DFT results

orthorhombic MgZr3N in Pmmm | DFT-HSE06 | V/N 19.0 Å^3/atom